Computed values

cyclo[C(C)CCHCHCH] adsorbed on Ni/Si-terminated NiSi(111) | rev-vdW-DF2 (remark: the surface itself rearranges) | shortest C-Si distance (adsorbate C, surface Si): 1.85 angstrom | shortest C-Ni distance (adsorbate C, surface Ni): 2.07 angstrom | longest C–C bond in the adsorbed species: 1.50 angstrom | longest C-H bond length in the adsorbate: 1.10 angstrom